formula	case	theory	remark	Arrhenius activation energy at 250 °C, relative to the adsorbed state [eV]	log10 of the first-order rate constant for reaction of the adsorbed species, in s⁻¹, at 250 °C	log10(k_−1/s⁻¹) for the reverse step at 250 °C	log10 of the probability of reaction per gas-surface collision at 250 °C
methylated amorphous SiO2 (a model of SiOCH), with 2.8 Si-CH3 and 1.4 OH per nm²	reaction O-H* + hexyne → O-(hexyne·H)* (hexyne = 3-hexyne), 1.45 nm² cell, gas at 10 Pa	transition-state theory on rev-vdW-DF2//r2SCAN+rVV10	this method missed its lab check on sticking probabilities; one patch of a glass that a learned potential made; the slab may have a lower form	1.78	-5.6	-11.2	-16.3